Simulation summary

According to r²SCAN, CuCo2FeCr8S16 (#160) has an electron effective mass m* of 3.00 m_0.
According to r2SCAN+rVV10, La4P3 (#220) has an average volume per atom of 25.9 Å3/atom.